Calculated properties

The (14-50) surface of La3RhO6 [R-3] (ending in LaO2 over LaRhO2, from the bulk band edges) was studied in r2SCAN meta-GGA, where its ionization potential equals 3.57 eV.
The (110) surface of Na2ZnS2 [Ibam] (ending in Na over S, from the bulk band edges) was studied in HSE06 hybrid DFT, where its ionization potential equals 4.38 eV.
C on O's site next to La on Hf's site in HfZrO4 [Pc] (an ordered alloy) was studied in HSE06 hybrid DFT (remark: the host may rearrange around C_O–La_Hf(+5); C_O–La_Hf(+5) may not be converged), where its total magnetization for charge state q = +5 equals 0 μ_B.
Within r2SCAN+rVV10 with HSE06 band edges, the As self-interstitial (As_i) in BaSr2As2 (barium strontium arsenide) [P-3m1] is found to have an unpaired electron count at charge +2 of 1, an unpaired electron count at charge +1 of 0.00, an unpaired electron count at charge 0 of 1, an unpaired electron count at charge -1 of 0.00, an unpaired electron count at charge -2 of 1 and an unpaired electron count at charge -3 of 0.00.
The (101) facet of TlCu2S2 (thallium copper sulfide) [I4/mmm] (terminated by half a layer of Tl over Cu) was studied in r2SCAN meta-GGA, where its out-of-plane displacement of outer thallium atoms (positive away from the slab centre) equals -0.20 Å.
The (021) facet of BaW2O6 (barium tungsten oxide) [C2/m] (terminated by 2 O over W) was studied in r2SCAN+U, where its calculated surface band gap equals 1.67 eV.
A substitutional Pr impurity at the Mg site (Pr_Mg) in MgBeSn2P4 (magnesium beryllium tin phosphide) [I-4] was studied in r2SCAN with HSE06 band edges, where its full width at half maximum of the emission band at room temperature for hole capture at charge -1 equals 0.45 eV.
Within HSE06 hybrid DFT, a (1110)-oriented ordered Mg0.4Cd0.6Se surface [I-4m2] (terminated by Mg2Cd3Se5 over Mg2Cd3Se5, from the bulk band edges) is found to have a conduction band minimum below the vacuum level of 4.22 eV.